DFT results

Formula & Symmetry & System & Method & Remark & Result \\
\hline
LaRu₂GeN & Cmcm, orthorhombic & neutral germanium-site vacancy (VGe), 30 atoms per supercell, pure elements as reference & r²SCAN & - & formation energy E_f 3.7 eV \\
MgZrCo₂ & Fm3̄m, cubic & - & EAM (force field) & - & aggregate compressional wave velocity V_P 5.642 km s⁻¹; transverse elastic wave velocity in the polycrystal 2.639 km s⁻¹; elastic-constant Debye temperature T_D 350.7 K \\
Ca6Pd2Ge & P-62m & (10-10) surface, 13.4 Å film & MACE-MPA-0 (machine-learned potential) & - & specific surface energy 0.4 J m⁻² \\
ordered Mg₀.₇₅Hg₀.₂₅Se & Pmn2₁, orthorhombic & silver at the mercury position (AgHg), substituted fraction x = 1/4 & MACE-MPA-0 (machine-learned potential) & - & energy of substitution 0.3 eV \\
TaPd6Al & P4/mmm & - & HSE06 & - & average DOS within approximately ±0.4 eV of the Fermi level 0.146 states/eV per atom \\
InAlSe2 & C2/c & - & BLYP & - & CBM effective mass 0.29 m0 \\
Z phase (NbCrN) & - & (110) surface plane, slab thickness = 6.4 Å & HSE06 & doubtful: the k-mesh, or the interpolation on it, may be too coarse & work function 3.7 eV \\
NbAsSe₅ & - & tantalum at the niobium position (TaNb) in a sheet, substituted fraction x = 1/4 & TM & - & average DOS within approximately ±0.4 eV of the Fermi level 0.344 states/eV per atom \\
CuAlTe2 & Pm & sheet, 3 layers & r2SCAN+D3(BJ)+SOC & - & electron affinity 3.3 eV \\
Ru₃PtGeSi₃ & - & film, in (110) orientation,, thickness ≈ 11 Å & HSE06 & - & work function 4.9 eV \\
CoWP₂ & P6₃/mmc, hexagonal & nickel at the cobalt position (NiCo), substituted fraction x = 1/8 & SCAN & - & average DOS within approximately ±0.4 eV of the Fermi level 0.369 states/eV per atom \\
Hf3Co2Ni2Si5 & Pmm2 & neutral Hf vacancy (site 2 of 2), 24-atom cell, from the pure elements & PBEsol & - & formation energy E_f 3.3 eV \\
LaIn₂BiSe₄ & P2/m, monoclinic & - & HSE06 & - & theoretical largest energy gap near the Fermi level 0.390 eV; theoretical HOMO-LUMO energy gap ΔE_HL 0.390 eV \\
LaIrRhSb2 & P4/nmm & (100) surface, 4.6 Å film & HSE06 & - & work function 3.7 eV \\
Ca2Ta2O7 & C2/m & Nb substituting for Ta, 1 in 6 & LDA & doubtful: it includes the strain energy of another functional's geometry & energy of substitution 0.4 eV \\
InMnVF6 & P312 & (11-20) surface, 8.2 Å film & PBEsol+U & - & maximum spin magnetic moment on a single atom 4.701 Bohr magnetons \\
ScMnRuSi2 & I-4m2 & (100) surface, 3.9 Å film & HSE06 & - & work function 4.1 eV \\
Ti₂CuSn & P4/mmm, tetragonal & neutral titanium-on-tin antisite (TiSn), 32 atoms per supercell, pure elements as reference & PBEsol & - & formation energy E_f 1.6 eV \\
GdCuGe (112̄0) surface & P6₃/mmc, hexagonal & slab thickness = 4.2 Å & PBEsol & - & maximum spin magnetic moment on a single atom 6.959 Bohr magnetons \\
Hf2ScPt2Ag3 & Amm2 & - & r2SCAN-L & - & formation enthalpy -0.6 eV/atom \\
CaY2HfAs4 & P2/m & Bi substituting for Ca, 1 in 4 & r²SCAN & - & energy of substitution 3.3 eV \\
RuCoCuAl (110) surface & F4̄3m, cubic & slab thickness = 6.1 Å & HISS & doubtful: the cell's symmetry or starting geometry may have kept it from a lower structure & magnetization M 0.7 μB/atom \\
LaPt₂Al₃ & P6/mmm, hexagonal & - & PBEsol & - & average DOS within approximately ±0.4 eV of the Fermi level 0.527 states/eV per atom \\
Ga₄N₂PAs (010) surface & Cm, monoclinic & slab thickness = 8.8 Å & PBEsol & - & electron affinity 4.5 eV \\
Mg4Pd6SnPb & C2/m & - & SG4 & - & formation enthalpy -0.6 eV/atom \\
Mg₃Ag₂Al₇ & R3̄m, rhombohedral & neutral magnesium-site vacancy (VMg) (20-fold site), 48-atom simulation cell & LDA & - & average DOS within approximately ±0.4 eV of the Fermi level 0.344 states/eV per atom \\
FrRbMnF6 & F-43m & (110) surface, 6.3 Å film & r²SCAN & - & magnetization M 0.3 μB/atom \\
Co₄Ni₃ (110) surface & Immm, orthorhombic & slab thickness = 4.0 Å & PBEsol & - & work function 5.2 eV \\
PtCu₃ & Pm3̄m, cubic & neutral interstitial oxygen (Oᵢ), Cu-rich limit, 32-atom supercell & MACE-MPA-0 (machine-learned potential) & - & formation energy E_f 0.2 eV \\
MgCdZn₄S₆ & R3, rhombohedral & gallium at the cadmium position (GaCd), substituted fraction x = 1/4 & HISS & doubtful: the cell isn't fully relaxed & theoretical largest energy gap near the Fermi level 2.862 eV; theoretical HOMO-LUMO energy gap ΔE_HL 0.645 eV; net μ_spin per cell 1 Bohr magnetons; maximum spin magnetic moment on a single atom 0.285 Bohr magnetons \\
Ti₂Nb₂CN₃ (110) surface & P4/mmm, tetragonal & slab thickness = 4.3 Å & MACE-MPA-0 (machine-learned potential) & - & specific surface energy 1.5 J m⁻² \\
Mn2SSe2 & R-3m & - & HSE06 & - & magnetization M 1.6 μB/atom \\